Calculated properties

Cd2 Hg1 Se4 Zn1 [P3m1]
functional: r2SCAN+D3(BJ)
me*: 0.06 m0